Simulation summary

- Al<sub>2</sub>O<sub>6</sub>SiZn (P-31m): r2SCAN energy of formation -2.73 eV/atom
- β-niobium subcarbide: r2SCAN net moment 0.00 μB/atom